Calculated properties

formula	space group	theory	calculated energy gap [eV]
trigonal AlGeSb	P$\bar{3}$m1, trigonal	HSE12s+SOC	0.00
cubic NiZnNbMg	F$\bar{4}$3m, cubic	rMS-RPBEl	0.00